Calculated properties

| compound | space group | functional | result |
|---|---|---|---|
| AgAu6Pd | P4/mmm, tetragonal | r²SCAN | ρλ along the worst axis 12.4 ×10⁻¹⁶ Ω m² |
| Ga4Ge2Sr3 | C2/m, monoclinic | r²SCAN | unscreened Drude plasma frequency ħω_p 2.91 eV; lowest principal unscreened plasma frequency 2.62 eV; lowest plasmon frequency 12.42 eV; solar energy absorption of an opaque layer 57 %; T_lum (film thickness 10 nm) 23 %; spectral width of the hyperbolic regime 0.00 eV |
| Al5MgNi | P4/mmm, tetragonal | r²SCAN | ε2 at 3 eV excluding the intraband (Drude) term 16; ε2 at 5 eV excluding the intraband (Drude) term 4.4 |
| Ag3Ge3P6Sn2 | I-43m, cubic | HSE | calculated bandgap 0.5 eV |
| ClGd2H2I3 | P3m1, trigonal | r2SCAN+rVV10 | magnetization M 0.0 μB/atom |
| Co2F5 | Cc, monoclinic | r2SCAN+U | magnetization M 0.0 μB/atom |
| MgRaS2 | Pmmn, orthorhombic | r2SCAN + spin-orbit coupling | energy separation of the spin-split valence bands 0.00 meV; valence-band spin-splitting constant 0.00 eV Å; conduction-band spin splitting 0.00 meV; spin-splitting parameter α of the conduction band 0.00 eV Å |
| Al2Br8GaRb | R-3, rhombohedral | r2SCAN+rVV10 | nearest-neighbour Al–Br distance 2.30 Å; nearest-neighbour Ga–Br distance 3.12 Å; nearest-neighbour Rb–Br distance 3.70 Å |